Calculated properties

Task: estimate the r2SCAN meta-GGA result for neutral Hf(i) in triclinic C4HfNb5 (space group No. 2) (30-atom cell, from the pure elements) (remark: doubtful: a label or description may not fit the structure that was computed).
Answer: defect formation energy 4.9 eV